cubic indium(III) phosphide (space group No. 216), Sc-for-In substitution, charge 0, atom: In with 4 P at 2.56 Å, 4.2 Å from the defect by r²SCAN ΔSCF (remark: such values missed their lab check, which had only other elements; one k-point can split like atoms by about 0.3 eV) -> E_B(In 3d) − E_B(In 3d, perfect crystal) 0.01 eV, initial-state contribution to the In 3d core-level shift relative to the perfect crystal 0.01 eV, final-state relaxation contribution to the In 3d BE shift from the perfect-lattice value 0.00 eV
a-InZnO (In:Zn = 1:5), In atom (with a share of the trapped electrons; neighbours O at 2.08, 2.16 and 2.24 Å; nearest metal Zn at 2.68 Å; 1.25 Å from the defect) at an O vacancy (charge 0; the missing O was bonded to 2 In and 2 Zn; nearest metals In at 1.2 Å, Zn at 2.0 Å, In at 2.5 Å, Zn at 2.7 Å and Zn at 3.6 Å) by LAK ΔSCF on r²SCAN geometries (remark: not checked against measurements; a learned potential made the glass) -> In 3d chemical shift in binding energy, referenced to the average of all In sites in the defect-free film -0.31 eV
a-InGaO (In:Ga = 3:1), In atom (with a share of the trapped electrons; neighbours O at 2.12, 2.15, 2.19 and 2.23 Å; nearest metal In at 2.91 Å; 5.06 Å from the defect) at an O vacancy holding one H (charge -1; as H on metal; the missing O was bonded to 3 In and 1 Ga; nearest metals In at 1.9 Å, In at 2.0 Å, Ga at 2.1 Å, In at 2.7 Å and Ga at 3.7 Å) by HSE06 ΔSCF on r²SCAN geometries (remark: not checked against measurements; a learned potential made the glass; it may ionize in a larger cell; metals trap two of the electrons, and in HSE06 such forms are almost never as stable as charge +1; without the cell's charged background, about 0.2 eV higher per unit of positive charge) -> In 3d chemical shift in binding energy, referenced to the average of all In sites in the defect-free film -0.28 eV
amorphous InGaZnO4 (cooled at 270 K/ps), In atom (with a share of the trapped electrons; neighbours O at 2.08, 2.10 and 2.23 Å; nearest metal Zn at 2.66 Å; 1.57 Å from the defect) at an O vacancy with one H 3.5 Å away (charge -1; as H on metal; the missing O was bonded to 1 In and 3 Zn; the metals nearest to the vacant site are In at 1.6 Å, In at 1.8 Å, Zn at 2.0 Å, Zn at 3.6 Å and In at 3.9 Å) by HSE06 ΔSCF on r²SCAN geometries (remark: not checked against measurements; a learned potential made the glass; metals trap two of the electrons, and in HSE06 such forms are almost never as stable as charge +1; includes a lasting rearrangement of the glass; without the cell's charged background, about 0.2 eV higher per unit of positive charge) -> In 3d chemical shift in binding energy, referenced to the average of all In sites in the defect-free film 0.46 eV
amorphous In-Ga-Zn-O (In:Ga:Zn = 2:1:2), metal with a share of the trapped electrons at an O vacancy (charge 0) by r²SCAN ΔSCF (remark: not checked against measurements; a learned potential made the glass; some sites may ionize in a larger cell) -> In 3d core-level shift (CLS) averaged over the 5 sites with 5 O as bonded neighbours and referenced to the mean In binding energy in the defect-free film -0.36 eV
a-InZnO (In:Zn = 1:3), In atom (neighbours O at 2.05, 2.07, 2.17, 2.28, 2.35 and 2.47 Å; nearest metal Zn at 3.18 Å), quenched, defect-free, sample ID 5 by r²SCAN ΔSCF (remark: not checked against measurements; a learned potential made the glass) -> In 3d chemical shift in binding energy, referenced to the average of all In sites in the defect-free film -0.01 eV
monoclinic hafnium dioxide, In-for-Hf substitution adjacent to an In-for-Hf substitution, charge 0, atom: In with 7 O at 2.09 to 2.42 Å, part of the defect by PBEsol ΔSCF on r²SCAN geometries (remark: such values missed their lab check, which had only other elements) -> In 3d binding energy minus that of indium substituting for hafnium in charge state -1 0.54 eV
amorphous In-Ga-Zn-O (In:Ga:Zn = 1:3:2), In atom (with a share of the trapped electrons; neighbours O at 2.23, 2.24, 2.25, 2.25 and 2.46 Å; nearest metal Ga at 2.57 Å; 3.62 Å from the defect) at interstitial H (charge -1; as a hydroxyl; nearest metals Ga at 2.3 Å, Zn at 2.4 Å, Zn at 2.7 Å, In at 2.8 Å and Ga at 2.8 Å) by r²SCAN ΔSCF (remark: not checked against measurements; a learned potential made the glass; metals trap two of the electrons, and in HSE06 such forms are almost never as stable as charge +1; includes a lasting rearrangement of the glass; without the cell's charged background, about 0.2 eV higher per unit of positive charge) -> In 3d chemical shift in binding energy, referenced to the average of all In sites in the defect-free film 0.03 eV
amorphous Al2O3/amorphous InGaZnO4 heterostructure, In atom (bonded to 4 O at 2.03 to 2.11 Å and 1 F at 2.28 Å; bonded to the added F; 1.3 Å into the amorphous InGaZnO4 from the interface) at an O vacancy with added H and F (charge +2; 0.1 Å into the amorphous Al2O3 from the interface) in a stack by PBEsol ΔSCF on HSE06 geometries (remark: atoms' shifts narrowly missed their lab check; one small model of the interface; includes a wider rearrangement of the stack) -> In 3d core-electron binding energy shift (ΔCEBE), zeroed at the interior average of the amorphous InGaZnO4 film without the defect 0.88 eV, indium 3d chemical shift excluding final-state screening, referred to the average photoemission line inside the amorphous InGaZnO4 film without the defect 0.73 eV, final-state contribution to the In 3d core-level shift relative to the mean line inside defect-free amorphous InGaZnO4 0.15 eV
a-InGaO (In:Ga = 1:1), In atom (neighbours O at 2.18, 2.19, 2.22, 2.23 and 2.37 Å; H at 1.76 Å; nearest metal Ga at 3.11 Å; 1.76 Å from the defect) at interstitial H (charge -1; as H on metal; nearest metals In at 1.8 Å, Ga at 2.9 Å, Ga at 3.0 Å, Ga at 3.2 Å and Ga at 3.3 Å) by LAK ΔSCF on r²SCAN geometries (remark: not checked against measurements; a learned potential made the glass; usually not the lowest form at this charge; without the cell's charged background, about 0.2 eV higher per unit of positive charge) -> In 3d chemical shift in binding energy, referenced to the average of all In sites in the defect-free film -0.67 eV
a-InZnO (In:Zn = 1:2), In atom (neighbours O at 2.09, 2.13, 2.20, 2.25, 2.27 and 2.32 Å; nearest metal Zn at 2.95 Å), quenched, defect-free, sample ID 5 by HSE06 ΔSCF on r²SCAN geometries (remark: not checked against measurements; a learned potential made the glass) -> In 3d chemical shift in binding energy, referenced to the average of all In sites in the defect-free film -0.20 eV
amorphous HfO2/amorphous In3GaZn2O8 heterostructure, In atom (bonded to 4 O at 2.06 to 2.35 Å and 1 In at 2.82 Å; 2.0 Å from the defect's centre; 3.8 Å into the amorphous In3GaZn2O8 from the interface) at an O vacancy (charge 0; 4.0 Å into the amorphous In3GaZn2O8 from the interface) in a stack by PBEsol ΔSCF on HSE06 geometries (remark: atoms' shifts narrowly missed their lab check; one small model of the interface; includes a wider rearrangement of the stack; atoms move off their sites; the defect has rebonded away from its first site) -> In 3d core-level shift relative to the same atom in the defect-free structure -0.36 eV, initial-state component of the In 3d CLS vs. the same atom in the defect-free cell 0.00 eV, core-hole screening contribution to the In 3d shift with respect to the same atom in the absence of the defect -0.36 eV
β-gallia, F-for-O substitution adjacent to an In-for-Ga substitution, charge +1, on the Ga site with 6 O at 1.94 to 2.07 Å and the O site with 3 Ga at 1.84 to 1.94 Å, atom: In with 5 O at 2.05 to 2.17 Å and 1 F at 2.23 Å, part of the defect by r²SCAN ΔSCF (remark: such values missed their lab check, which had only other elements) -> In 3d binding energy minus that of indium substituting for gallium in charge state 0 0.80 eV, In 3d BE shift due to initial-state effects, relative to the In-on-Ga defect at q = 0 0.77 eV, In 3d XPS shift due to final-state effects (referenced to indium substituting for gallium in the 0 charge state) 0.03 eV
a-InZnO (In:Zn = 2:1), In atom (neighbours O at 2.03, 2.07, 2.15, 2.22 and 2.37 Å; nearest metal In at 3.24 Å; 2.33 Å from the defect) at an O vacancy (charge +2; the missing O was bonded to 3 In; nearest metals In at 2.3 Å, In at 2.7 Å, In at 2.8 Å, Zn at 2.9 Å and Zn at 3.0 Å) by HSE06 ΔSCF on r²SCAN geometries (remark: not checked against measurements; a learned potential made the glass; includes a lasting rearrangement of the glass; without the cell's charged background, about 0.2 eV higher per unit of positive charge) -> In 3d chemical shift in binding energy, referenced to the average of all In sites in the defect-free film 0.26 eV
amorphous In-Ga-Zn-O (In:Ga:Zn = 1:4:1), In atom (with a share of the trapped electrons; neighbours O at 2.21, 2.22, 2.24 and 2.29 Å; nearest metal Ga at 2.71 Å; 1.19 Å from the defect) at an O vacancy (charge 0; the missing O was bonded to 1 In and 2 Ga; nearest metals In at 1.2 Å, Ga at 1.6 Å, Ga at 3.2 Å, Ga at 3.3 Å and Ga at 3.4 Å) by LAK ΔSCF on r²SCAN geometries (remark: not checked against measurements; a learned potential made the glass; includes a lasting rearrangement of the glass) -> In 3d chemical shift in binding energy, referenced to the average of all In sites in the defect-free film -0.38 eV
a-InZnO (In:Zn = 1:1), metal with a share of the trapped electrons at an O vacancy (charge 0) by LAK ΔSCF on r²SCAN geometries (remark: not checked against measurements; a learned potential made the glass; some sites may ionize in a larger cell; some sites aren't minima in HSE06; some sites include a lasting rearrangement of the glass) -> ΔE_B(In 3d) relative to the In average in the defect-free film (mean of 26 sites where the atom is In) -0.22 eV, minimum In 3d core-level shift (CLS) across 26 In sites, referenced to the mean In binding energy in the defect-free film -0.70 eV, maximum ΔE_B(In 3d) over 26 In-occupied sites, referenced to the mean for In in the defect-free film 0.20 eV, 1-standard-deviation spread of the In 3d XPS chemical shift over the 26 sites at which that atom is indium 0.24 eV, In 3d core-level shift (CLS) averaged over the 10 sites with 3 O as bonded neighbours and referenced to the mean In binding energy in the defect-free film -0.19 eV, In 3d core-level shift (CLS) averaged over the 10 sites with 4 O as bonded neighbours and referenced to the mean In binding energy in the defect-free film -0.20 eV
amorphous In-Ga-Zn-O (In:Ga:Zn = 3:2:1), In atom (with a share of the trapped electrons; neighbours O at 2.08, 2.13, 2.16 and 2.19 Å; nearest metal In at 2.90 Å; 4.51 Å from the defect) at interstitial H (charge -1; as a hydroxyl; nearest metals Ga at 2.4 Å, In at 2.5 Å, In at 2.8 Å, In at 3.0 Å and In at 3.6 Å) by r²SCAN ΔSCF (remark: not checked against measurements; a learned potential made the glass; it may ionize in a larger cell; metals trap two of the electrons, and in HSE06 such forms are almost never as stable as charge +1; without the cell's charged background, about 0.2 eV higher per unit of positive charge) -> In 3d chemical shift in binding energy, referenced to the average of all In sites in the defect-free film -0.26 eV
amorphous In2O3, In atom (with a share of the trapped electrons; neighbours O at 2.20, 2.22, 2.30, 2.41 and 2.42 Å; nearest metal In at 2.84 Å; 1.85 Å from the defect) at an O vacancy with one H 2.1 Å away (charge -1; as H on metal; the missing O was bonded to 3 In; the metals nearest to the vacant site are In at 1.6 Å, In at 1.8 Å, In at 2.1 Å, In at 3.6 Å and In at 3.8 Å) by LAK ΔSCF on r²SCAN geometries (remark: not checked against measurements; a learned potential made the glass; it may ionize in a larger cell; metals trap two of the electrons, and in HSE06 such forms are almost never as stable as charge +1; without the cell's charged background, about 0.2 eV higher per unit of positive charge) -> In 3d chemical shift in binding energy, referenced to the average of all In sites in the defect-free film -0.30 eV
amorphous In-Zn oxide (In:Zn = 5:1), In atom (neighbours O at 2.07, 2.09, 2.14, 2.15 and 2.24 Å; nearest metal Zn at 2.92 Å; 2.34 Å from the defect) at an O vacancy (charge +2; the missing O was bonded to 2 In and 1 Zn; nearest metals Zn at 2.3 Å, In at 2.3 Å, In at 2.5 Å, Zn at 3.0 Å and Zn at 3.1 Å) by r²SCAN ΔSCF (remark: not checked against measurements; a learned potential made the glass; without the cell's charged background, about 0.2 eV higher per unit of positive charge) -> In 3d chemical shift in binding energy, referenced to the average of all In sites in the defect-free film 0.36 eV
amorphous In-Ga-Zn-O (In:Ga:Zn = 2:3:1), In atom (with a share of the trapped electrons; neighbours O at 2.18, 2.18 and 2.45 Å; nearest metal Zn at 2.77 Å; 3.02 Å from the defect) at interstitial H (charge -1; as a hydroxyl; nearest metals Zn at 2.3 Å, Ga at 2.5 Å, In at 2.7 Å, In at 3.0 Å and Ga at 3.1 Å) by LAK ΔSCF on r²SCAN geometries (remark: not checked against measurements; a learned potential made the glass; it may ionize in a larger cell; metals trap two of the electrons, and in HSE06 such forms are almost never as stable as charge +1; includes a lasting rearrangement of the glass; without the cell's charged background, about 0.2 eV higher per unit of positive charge) -> In 3d chemical shift in binding energy, referenced to the average of all In sites in the defect-free film -0.87 eV
amorphous In-Ga-Zn oxide (In:Ga:Zn = 10:1:1), In atom (with a share of the trapped electrons; neighbours O at 2.09, 2.20, 2.31 and 2.32 Å; nearest metal In at 2.89 Å; 2.71 Å from the defect) at interstitial H (charge -1; as a hydroxyl; nearest metals Ga at 2.5 Å, In at 2.7 Å, In at 2.9 Å, In at 2.9 Å and In at 2.9 Å) by HSE06 ΔSCF on r²SCAN geometries (remark: not checked against measurements; a learned potential made the glass; metals trap two of the electrons, and in HSE06 such forms are almost never as stable as charge +1; without the cell's charged background, about 0.2 eV higher per unit of positive charge) -> In 3d chemical shift in binding energy, referenced to the average of all In sites in the defect-free film -0.35 eV
amorphous In-Ga-Zn oxide (In:Ga:Zn = 1:1:2), In atom (with a share of the trapped electrons; neighbours O at 2.14, 2.20, 2.31 and 2.34 Å; nearest metal Zn at 2.75 Å; 1.69 Å from the defect) at an O vacancy with one H 4.3 Å away (charge -1; as H on metal; the missing O was bonded to 2 In and 2 Zn; the metals nearest to the vacant site are In at 1.7 Å, Zn at 1.9 Å, Zn at 2.0 Å, Zn at 2.6 Å and Zn at 3.3 Å) by LAK ΔSCF on r²SCAN geometries (remark: not checked against measurements; a learned potential made the glass; it may ionize in a larger cell; metals trap two of the electrons, and in HSE06 such forms are almost never as stable as charge +1; includes a lasting rearrangement of the glass; without the cell's charged background, about 0.2 eV higher per unit of positive charge) -> In 3d chemical shift in binding energy, referenced to the average of all In sites in the defect-free film -0.20 eV
amorphous In-Ga-Zn oxide (In:Ga:Zn = 3:1:2), In atom (neighbours O at 2.08, 2.16, 2.20 and 2.29 Å; H at 1.79 Å; nearest metal In at 3.01 Å; 1.79 Å from the defect) at an O vacancy holding two H (charge 0; as two H on metals; the missing O was bonded to 4 In; nearest metals In at 2.1 Å, In at 2.2 Å, In at 2.5 Å, In at 2.5 Å and Ga at 3.6 Å) by HSE06 ΔSCF on r²SCAN geometries (remark: not checked against measurements; a learned potential made the glass) -> In 3d chemical shift in binding energy, referenced to the average of all In sites in the defect-free film 0.19 eV
amorphous SiO2/amorphous InGaZnO4 heterostructure, In atom (bonded to 3 O at 2.00 to 2.27 Å and 1 N at 2.09 Å; bonded to the added N; 0.1 Å into the amorphous SiO2 from the interface) at an O vacancy with added N (charge -1; 1.3 Å into the amorphous InGaZnO4 from the interface) in a stack by HSE06 ΔSCF (remark: atoms' shifts narrowly missed their lab check; one small model of the interface; includes this model's interface dipole) -> In 3d core-electron binding energy shift (ΔCEBE), zeroed at the interior average of the amorphous InGaZnO4 film without the defect -0.49 eV
amorphous In-Ga-Zn-O (In:Ga:Zn = 2:1:1), In atom (with a share of the trapped electrons; neighbours O at 2.11, 2.12, 2.13 and 2.18 Å; nearest metal Zn at 2.83 Å; 2.09 Å from the defect) at an O vacancy (charge 0; the missing O was bonded to 3 In and 1 Zn; nearest metals Zn at 1.5 Å, In at 2.1 Å, In at 2.1 Å, In at 2.6 Å and In at 3.5 Å) by r²SCAN ΔSCF (remark: not checked against measurements; a learned potential made the glass; it may ionize in a larger cell) -> In 3d chemical shift in binding energy, referenced to the average of all In sites in the defect-free film -0.65 eV
a-InGaO (In:Ga = 2:1), In atom (with a share of the trapped electrons; neighbours O at 2.19, 2.22, 2.28 and 2.42 Å; nearest metal Ga at 2.94 Å; 1.74 Å from the defect) at an O vacancy (charge 0; the missing O was bonded to 3 In; nearest metals In at 1.7 Å, In at 2.0 Å, In at 2.2 Å, In at 3.2 Å and In at 3.3 Å) by HSE06 ΔSCF on r²SCAN geometries (remark: not checked against measurements; a learned potential made the glass) -> In 3d chemical shift in binding energy, referenced to the average of all In sites in the defect-free film -0.14 eV
a-InGaO (In:Ga = 1:2), In atom (neighbours O at 2.07, 2.12, 2.14, 2.19 and 2.26 Å; nearest metal Ga at 2.95 Å; 2.86 Å from the defect) at interstitial H (charge +1; as a hydroxyl; nearest metals Ga at 2.5 Å, In at 2.9 Å, In at 2.9 Å, Ga at 3.0 Å and Ga at 3.2 Å) by r²SCAN ΔSCF (remark: not checked against measurements; a learned potential made the glass; the structure isn't a minimum in HSE06; without the cell's charged background, about 0.2 eV higher per unit of positive charge) -> In 3d chemical shift in binding energy, referenced to the average of all In sites in the defect-free film 0.16 eV
amorphous In-Ga-Zn-O (In:Ga:Zn = 4:1:1), In atom (with a share of the trapped electrons; neighbours O at 2.13, 2.18, 2.19, 2.28 and 2.36 Å; nearest metal In at 2.92 Å; 2.16 Å from the defect) at an O vacancy (charge 0; the missing O was bonded to 4 In; nearest metals In at 1.9 Å, In at 2.2 Å, In at 2.3 Å, In at 2.7 Å and In at 3.9 Å) by r²SCAN ΔSCF (remark: not checked against measurements; a learned potential made the glass) -> In 3d chemical shift in binding energy, referenced to the average of all In sites in the defect-free film -0.25 eV
amorphous Al2O3/amorphous In3GaZn2O8 heterostructure, In atom (bonded to 4 O at 1.99 to 2.23 Å; 2.6 Å from the defect's centre; 7.2 Å into the amorphous In3GaZn2O8 from the other interface) at an O vacancy (charge +2; 5.2 Å into the amorphous In3GaZn2O8 from the interface) in a stack by r²SCAN ΔSCF on HSE06 geometries (remark: atoms' shifts narrowly missed their lab check; one small model of the interface; includes a wider rearrangement of the stack) -> In 3d core-level shift relative to the same atom in the defect-free structure 0.78 eV
amorphous In-Ga-Zn oxide (In:Ga:Zn = 3:1:1), In atom (neighbours O at 2.01, 2.14, 2.15 and 2.28 Å; H at 1.75 Å; nearest metal Ga at 2.97 Å; 1.75 Å from the defect) at an O vacancy with one H 2.7 Å away (charge -1; as H on metal; the missing O was bonded to 4 In; the metals nearest to the vacant site are In at 1.9 Å, In at 2.3 Å, In at 2.6 Å, In at 2.7 Å and In at 2.8 Å) by r²SCAN ΔSCF (remark: not checked against measurements; a learned potential made the glass; it may ionize in a larger cell; metals trap two of the electrons, and in HSE06 such forms are almost never as stable as charge +1; without the cell's charged background, about 0.2 eV higher per unit of positive charge) -> In 3d chemical shift in binding energy, referenced to the average of all In sites in the defect-free film -0.28 eV
amorphous In-Ga-Zn-O (In:Ga:Zn = 1:1:4), metal with a share of the trapped electrons at interstitial H (charge -1; with two electrons trapped on metals) by HSE06 ΔSCF on r²SCAN geometries (remark: not checked against measurements; a learned potential made the glass; without the cell's charged background, about 0.2 eV higher per unit of positive charge; some sites may ionize in a larger cell; some sites aren't minima in HSE06; some sites include a lasting rearrangement of the glass; most sites are probably less stable than at charge +1) -> ΔE_B(In 3d) relative to the In average in the defect-free film (mean of 26 sites where the atom is In) -0.50 eV, minimum In 3d core-level shift (CLS) across 26 In sites, referenced to the mean In binding energy in the defect-free film -0.96 eV, maximum ΔE_B(In 3d) over 26 In-occupied sites, referenced to the mean for In in the defect-free film 0.13 eV, In 3d core-level shift (CLS) averaged over the 12 sites with 3 O as bonded neighbours and referenced to the mean In binding energy in the defect-free film -0.37 eV, In 3d core-level shift (CLS) averaged over the 10 sites with 4 O as bonded neighbours and referenced to the mean In binding energy in the defect-free film -0.54 eV, In 3d core-level shift (CLS) averaged over the 3 sites with 5 O as bonded neighbours and referenced to the mean In binding energy in the defect-free film -0.77 eV